Computed values

With r2SCAN+rVV10, we obtain for CaSb2O4 (C2/m) a mean electron mass of 1.10 m_e.
Calculations on Ca1 F5 Sb1 (No. 9) with DFT-r2SCAN yield a mean electron mass of 1.10 m_e.
Calculations on Br2 Cs1 Re3 S4 (No. 14) with r2SCAN+rVV10 yield a mean electron mass of 1.90 m_e.
With r2SCAN+rVV10, we obtain for Ba3 O1 P3 Ta1 (No. 62) a mean electron mass of 0.96 m_e.
With r2SCAN+U, we obtain for Cr2 Lu1 O8 Y1 (No. 22) a mean electron mass of 4.00 m_e.
With DFT-r2SCAN, we obtain for Cd1 F1 H1 O1 (No. 19) a mean electron mass of 0.39 m_e.
With DFT-r2SCAN, we obtain for Ca1 H5 La1 (No. 109) a mean electron mass of 0.87 m_e.
With r2SCAN+U, we obtain for O11 P2 V3 (No. 14) a mean electron mass of 12.00 m_e.
With DFT-r2SCAN, we obtain for Cd1 O6 Sb1 V1 (No. 163) a mean electron mass of 1.30 m_e.
With r2SCAN+rVV10, we obtain for Cl6 Cs1 Sr1 Y1 (No. 149) a mean electron mass of 5.40 m_e.
With r2SCAN+rVV10, we obtain for As3 Rb4 (No. 63) a mean electron mass of 1.10 m_e.
Calculations on RbAs (P212121) with r2SCAN+rVV10 yield a mean electron mass of 0.50 m_e.
Calculations on Fr2NbIBr5 (I4mm) with r2SCAN+rVV10 yield a mean electron mass of 2.10 m_e.
Calculations on H3 P11 (No. 8) with r2SCAN+rVV10 yield a mean electron mass of 0.69 m_e.
Calculations on F2 Fe3 O4 (No. 12) with r2SCAN+U yield a mean electron mass of 0.96 m_e.
Calculations on CHCuN7 (No. 19) with r2SCAN+rVV10 yield a mean electron mass of 7.10 m_e.